Computed values

[harmonic transition-state theory on RPBE//rev-vdW-DF2] reaction Ir(CH2CHCHCH2)(Cp)* → Ir(cyclo[CCHCHCHCH])(CH2CHCHCH2)* + H* on Ir(111) precovered with 5.6 NH per nm², lateral cell area: 1.61 nm² (remark: the layer has a lower arrangement that the search missed; counts from the reactant's rearranged layer; the top may be too high, as its layer is in a higher form than the reactant's; the search may have missed a lower arrangement of the layer; any barrier to entering the layer is left out; may be too fast, as any rise to the separated fragments isn't counted): log10 γ (reaction probability per gas-phase collision with the surface, no blocking by the layer, 300 °C) = -16.3
[r²SCAN ΔSCF on r²SCAN+rVV10 geometries] low-cristobalite SiO2 (101) facet terminated by single silanols at 4.9/nm², Ga atom (bonded to O and 2 C, and to O of the surface) of intact adsorbed GaMe2(OiPr), θ = 0.61 nm⁻² (remark: its lab check passed, but had no case like this; its calibration, in a metal, may not carry over): Ga 2p3/2 binding energy (referenced to the vacuum level of the adsorbate-free surface, calibrated to one measured line) = 1123.05 eV
[transition-state theory on r²SCAN+rVV10] hydroxylated m-HfO2(-111) (2.3 terminal OH nm⁻², 2.3 bridging OH nm⁻²), reaction O-H* + Si3H8 → O-SiH2(SiH3)* + SiH4 (first ligand exchange), lateral cell size 1.31 nm² (remark: this method missed its lab check on barriers): log10(k_f/s⁻¹) at 300 °C starting from the adsorbed pre-reaction complex = 5.0, log10(k_f/s⁻¹) at 400 °C starting from the adsorbed pre-reaction complex = 6.1
[r²SCAN+rVV10//rev-vdW-DF2] reaction MeCpH* → (MeCp)* + H* on Si-terminated ZrSi2(021) (axes c < a < b), MeCpH: 1-methylcyclopentadiene (remark: the same calculation in rev-vdW-DF2 missed its lab check): transition-state energy relative to the adsorbed reactant = 0.85 eV, apparent activation energy relative to the gas-phase reactant = -0.86 eV
[LAK on r²SCAN geometries] GaAlAs2 (P-4m2) with Mg on 12.5% of the Ga sites (1.4×10²¹ cm⁻³), ordered alloy, periodic array of neutral dopants, at the undoped r2SCAN lattice, no spin-orbit coupling (remark: not checked against measurements): depth of the Fermi level below the VBM (pristine host, same hole density, compensating jellium) = 0.284 eV
[HSE06] β-gallium(III) oxide in C2/m, Hf–Ca complex (Hf_{Ga}–Ca_{Ga}), charge +1, spin 1/2, on the Ga site with 6 O at a mean 2.00 Å and the Ga site with 6 O at a mean 2.00 Å, about C1 symmetry, nucleus: Ga with 4 O at 1.80 to 1.91 Å, 1.91 Å from the atom with the most spin (remark: the isotropic part lacks core polarization): isotropic hyperfine parameter a(⁶⁹Ga) = -73.2 MHz, ⁶⁹Ga anisotropic hyperfine parameter b (A∥ = a + 2b) = 1.84 MHz
[HSE06] gallium arsenide, migration of the Hf_{Ga}–V_{Ga} pair, path: the lowest for long-range travel, charge -2: migration energy = 1.95 eV
[r²SCAN-D4//ωB97X-D3(BJ)] gas-phase ligand exchange WH2Cp2 + Al(N(CH3)2)3 → WH(N(CH3)2)Cp2 + AlH(N(CH3)2)2 (remark: not checked against measurements; the saddle lies below the separated products): singlet TS enthalpy relative to isolated reactants (T = 298 K) = 98.8 kJ mol⁻¹
[HSE06] 4H-SiC in P63mc, O on C's site next to Sc on Si's site, 4H polytype, charge 0, spin 1/2, on the hexagonal site of C and the quasi-cubic site of Si, about C1 symmetry, nucleus: Si with 3 C at 1.86 to 1.87 Å, with the most spin (remark: the isotropic part lacks core polarization): A_iso(²⁹Si) = -337 MHz, ²⁹Si anisotropic hyperfine parameter b (with A∥ = a + 2b) = -59.6 MHz
[harmonic transition-state theory on RPBE//rev-vdW-DF2] reaction TiCpCl3* + SiH3* → TiCpCl2* + SiH3Cl* on Si/Ti-terminated Ti5Si3(0001) (remark: the program warned about an electronic state; an adsorbate's ring lies on the surface, and has nearly left its metal): common logarithm of the rate constant of the back reaction in s⁻¹ per site, at 300 °C and unit coverages = -12.7
[HSE06] corundum (aluminum oxide), interstitial Pt (Pt_{i}), M_tot = 1 μ_B at q = -1, M_tot = 0 μ_B at q = -2, metastable state at q = -1 (remark: one charge is never the lowest (negative U); one vibration describes it poorly; such values missed their lab check): S (q = -1, from the q = -2 geometry) = 45, 1D effective phonon energy ħΩ, charge -1, -1/-2 CCD = 34 meV, S (q = -2, from the q = -1 geometry) = 52, 1D effective phonon energy ħΩ, charge -2, -1/-2 CCD = 43 meV, emission linewidth at 0 K for electron capture by the -1 charge state = 0.62 eV, photoluminescence linewidth at 0 K for recombination of a valence-band hole with the defect in charge state -2 = 0.53 eV
[optB86b-vdW on r²SCAN geometries] NiSi2 in Fm-3m, Ir migration by the vacancy mechanism, on Ni's site, paired with a vacancy of Ni (remark: the same calculation in r2SCAN missed its lab check; an upper bound): extrinsic diffusion activation energy (fixed vacancy concentration) = 4.04 eV
[r2SCAN] amorphous Ga-Zn mixed oxide with a molar Ga-to-Zn ratio of 1:1, O atom (bonded to 2 Ga and 1 Zn; 3.67 Å from the defect) at an O vacancy with one H 2.8 Å away (charge -1; as H on metal; the missing O was bonded to 2 Ga and 1 Zn; the metals nearest to the vacant site are Ga at 1.5 Å, Zn at 1.9 Å, Ga at 2.1 Å, Zn at 3.3 Å and Ga at 3.4 Å) (remark: not checked against measurements; a learned potential made the glass; metals trap two of the electrons; without the cell's charged background, about 0.2 eV higher per unit of positive charge; with the core hole its sign may differ): initial-state ΔBE(O 1s) vs. the O mean in the defect-free film = 0.05 eV, defect-induced initial-state shift in the O 1s binding energy of the same atom = -0.02 eV
[r²SCAN+rVV10] calcium and titanium co-doped zinc blende Al0.67Sc0.33N, 4.17 at.% Ca and 4.17 at.% Ti on the cation sublattice, fully relaxed, single Al28Sc16Ti2Ca2N48 SQS: effective coordination number of Ti = 4.0, average bond length l_av of Ti = 1.932 Å, effective coordination number of N = 3.7, average bond length l_av of N = 1.961 Å
[r²SCAN with semicore states] amorphous In-Zn mixed oxide with a molar In-to-Zn ratio of 2:1, In atom (bonded to 6 O at 2.17 to 2.42 Å), defect-free quenched configuration #6 (remark: such values missed their lab check, which had only other elements; a learned potential made the glass): ¹¹⁵In quadrupole coupling C_Q (eQV_zz/h) = 244 MHz
[rev-vdW-DF2] outward migration of hydrogen at W(100), hydrogen at 1.2 atoms per nm², moving from its lowest energy minimum at depths of 2.15 to 4.3 Å to its lowest at depths up to 2.15 Å (remark: this method missed its lab check): overall activation barrier E_a (not ZPE-corrected) = 0.36 eV, ZPE correction to the activation energy = -0.06 eV, preexponential factor A at 300 °C = 1.1e+13 s⁻¹